Computed values

With HSE06-D3(BJ)//r2SCAN+rVV10, we obtain for tricarbonyl(trimethylenemethane)ruthenium adsorbed on a full inhibitor layer of acetic acid (bound by AcOH + OH* → C2H3O2* + H2O; 0.7 per nm²) on methylated amorphous SiO2 with 2.8 Si-CH3/nm² and 1.4 OH/nm² (model of SiOCH) (1.45 nm² cell) (remark: not checked against measurements; one patch of a glass that a learned potential made; the slab may have a lower form) a molecular ΔE_ads (negative for binding) of -0.59 eV.